Simulation summary

## orthorhombic Mg-Pd-Au-Zn compound Mg3PdAu5Zn3 [Imm2, no. 44], uniaxially strained by +0.5% along [100]
r2SCAN results
largest Pd–ligand distance in the first coordination shell: 2.752 Å
mean transverse strain ε_trans: -0.194 %

## cubic cesium lithium tantalum oxide (CsLi3Ta4O12) [Im-3, no. 204]
vdW-DF-cx results
average electron effective mass: 0.47 m0